{"compound": "Mo Σ7 (321)[1̄11] symmetric tilt GB (bcc) containing Cu", "system": "A = 0.93 nm² per solute", "method": "r2SCAN", "remark": "this method missed its lab check", "segregation energy at the most stable site, relative to a substitutional site in bulk Mo (negative = favorable segregation) [eV]": -1.02}